Simulation summary

formula; symmetry; case; functional; remark; result; lab value
ScAlN2; P4/mmm; -1.2% biaxial strain in the (001) plane; r2SCAN; -; cell volume per atom 9.9 Å³ per atom; -
Nb3Zn; #223; -; PBEsol; -; ΔEf 0.00 eV per atom; -
CsVSe3; #20; -; rev-vdW-DF2; -; theoretical VBM–CBM gap 0.00 eV; -
3R-YCuO2; -; (11-20)-plane biaxial strain: +2%; r2SCAN; -; theoretical VBM–CBM gap 2.83 eV; unstrained YCuO2 (phase not stated): optical gap = 3.5 eV
BaBi2O4; #12; -; PBEsol; without LO-TO splitting; ω_max(Γ) 485 cm^-1; -
calcium pyroniobate; #36; -; SevenNet-0 (machine-learned potential); -; "modulus of rigidity (Hill average) 47.46 GPa; E_VRH 122.2 GPa; Poisson's ratio (Voigt–Reuss–Hill average) 0.288; polycrystalline P-wave velocity 6.159 km/s; vt (polycrystal) 3.361 km/s; Debye temperature from elastic constants 467.8 K"; -
CsCl-type ruthenium monoaluminide; -; -; r2SCAN+SOC; -; "DOS near EF (about ±0.2 eV) 0.742 states/eV per atom; mean magnitude of the group velocity on the Fermi surface 5.789 10⁵ m/s"; -
Ti4IrPt; P4/mmm; -; HISS; -; theoretical VBM–CBM gap 0.00 eV; -
Fe5Ga; #65; (001)-plane biaxial strain: +1.6%; MS-PBEl; -; "DOS near EF (about ±0.2 eV) 0.568 states/eV per atom; spin polarisation of the electronic states near the Fermi level -17.31 %; largest single-site spin moment (m_max) 2.596 Bohr magnetons"; -
MgRuO4; #30; -; r2SCAN-L; -; DOS near EF (about ±0.4 eV) 0.657 states/eV per atom; -
Ti2CuGe; #123; -; PET-OMat-S (machine-learned potential); -; cell volume per atom 14.9 Å³ per atom; -
W4Mo; #2; -; PET-OMat-S (machine-learned potential); -; cell volume per atom 16.1 Å³ per atom; -
AgCuZn2; #59; lattice parameters set to PdCuZn2 values; HSE06; -; theoretical VBM–CBM gap 0.00 eV; -
MgCuO2; #67; -; HSE12s; -; cell volume per atom 9.3 Å³ per atom; -
Ni2AuIn; P4/mmm; on the lattice of Pd2AuIn; r2SCAN; -; "DOS near EF (about ±0.2 eV) 0.440 states/eV per atom; largest single-site spin moment (m_max) 0.000 Bohr magnetons"; -
LiBeP; #187; -; PET-MAD-S 1.6 (machine-learned potential); -; frequency of the lowest Γ-point optical mode (negative values denote imaginary frequencies) 225.7 cm^-1; -